Computed values

## Si(111) with a monolayer of H (one on each outermost Si atom), etch step (*Si)SiBr3 + HCl(g) → *SiH + SiBr3Cl(g) (HCl breaking the last Si-Si back bond), simulation cell of 1.15 nm²
r2SCAN+rVV10 results
Si-Cl distance at the transition state (a bond that the reaction forms): 2.83 Å
Si-H distance at the transition state (a bond that the reaction forms): 1.82 Å
Cl-H distance at the transition state (a bond that the reaction breaks): 1.79 Å
Si-Si distance at the transition state (a bond that the reaction breaks): 2.96 Å
lower bound on the transition state's imaginary frequency: 769 cm-1

## Si0.5Ge0.5(100) 2×1 with a single H bonded to each dimer atom, etch step (*Ge)2(*GeH)SiH + Cl2(g) → (*Ge)2SiHCl + *GeHCl (Cl2 breaking the Si-Ge dimer bond), initial bond lengths at one Si site: Si–H 1.49 Å, Si–Ge 2.38, 2.39, 2.44 Å, cell area 1.22 nm²
r2SCAN+rVV10 results
remark: one random arrangement of the alloy
Si-Cl distance at the transition state (a bond that the reaction forms): 4.65 Å
Ge-Cl distance at the transition state (a bond that the reaction forms): 2.73 Å
Cl-Cl distance at the transition state (a bond that the reaction breaks): 2.26 Å
Si-Ge distance at the transition state (a bond that the reaction breaks): 2.72 Å
lower bound on the transition state's imaginary frequency: 121 cm-1

## α-cristobalite SiO2(101) at a single-silanol coverage of 4.9 groups/nm², etch step (*O)3Si(CH3) + HCl(g) → (*O)2SiCl(CH3) + *OH (HCl breaking the Si-O back bond), simulation cell of 1.63 nm²
r2SCAN+rVV10 results
Si-Cl distance at the transition state (a bond that the reaction forms): 2.70 Å
O-H distance at the transition state (a bond that the reaction forms): 0.99 Å
Cl-H distance at the transition state (a bond that the reaction breaks): 2.10 Å
Si-O distance at the transition state (a bond that the reaction breaks): 1.90 Å